1. L12 TiAl3 (space group Pm-3m), Zn substituting for Al, 1 in 24: r²SCAN ΔE_sub -0.10 eV
2. Al₃Ni₂CoZr₃ (space group P6̄2m), (101̄0) facet, 17.6 Å thick: HSE12 density of electronic states g(E) within roughly 0.2 eV on either side of the Fermi level 0.455 states/eV per atom